trigonal ordered In0.5Al1.5BSb3 [P3m1] was studied in PBEsol (remark: without LO-TO splitting), where its maximum zone-center phonon frequency (no LO-TO splitting) equals 538 cm^-1.
rhombohedral Y6SbO12 [R-3] was studied in HSE06 (remark: without LO-TO splitting), where its maximum zone-center phonon frequency (no LO-TO splitting) equals 702 cm^-1.
Within PBEsol, monoclinic AlIn2PSb2 [Cm] (at 2 GPa) (remark: without LO-TO splitting) is found to have a maximum zone-center phonon frequency (no LO-TO splitting) of 423 cm^-1.
Within r2SCAN, cubic VAu3Se4 [P-43m] (remark: without LO-TO splitting) is found to have a maximum zone-center phonon frequency (no LO-TO splitting) of 284 cm^-1.
Within r2SCAN, tetragonal CoSi2 [I4/mcm] (at 4.5 GPa) (remark: without LO-TO splitting) is found to have a maximum zone-center phonon frequency (no LO-TO splitting) of 457 cm^-1.
Within PBEsol, tetragonal Zn4CuAg [P4/mmm] (remark: without LO-TO splitting) is found to have a maximum zone-center phonon frequency (no LO-TO splitting) of 222 cm^-1.
Within r2SCAN, orthorhombic Bi2SnSr2 [Cmc21] (remark: without LO-TO splitting) is found to have a maximum zone-center phonon frequency (no LO-TO splitting) of 141 cm^-1.
Within HISS, KNa2BiBr6 [R3] (+1.6% biaxial strain in the (0001) plane, other dimensions held) (remark: without LO-TO splitting) is found to have a maximum zone-center phonon frequency (no LO-TO splitting) of 164 cm^-1.
Within r2SCAN, hexagonal ordered Fr3SeI0.5Br0.5 [P-6m2] (biaxially strained by -1% in the (0001) plane) (remark: without LO-TO splitting) is found to have a maximum zone-center phonon frequency (no LO-TO splitting) of 142 cm^-1.
Ge2BiSbS5 [Cm] (on the lattice of Ge2BiSbSe5) was studied in PET-MAD-S 1.6 (machine-learned potential) (remark: without LO-TO splitting), where its maximum zone-center phonon frequency (no LO-TO splitting) equals 324 cm^-1.
Within PBEsol, MgIn3 [Pm-3m] (remark: without LO-TO splitting) is found to have a maximum zone-center phonon frequency (no LO-TO splitting) of 165 cm^-1.
Within PBEsol, PbSi4C5 [P3m1] (remark: without LO-TO splitting) is found to have a maximum zone-center phonon frequency (no LO-TO splitting) of 916 cm^-1.